DFT results

| Compound | Symmetry | Theory | D(E) averaged from about 0.4 eV below to about 0.4 eV above EF [states/eV per atom] |
|---|---|---|---|
| Zr3Ta5N6 | C2/m | HSE12+SOC | 0.295 |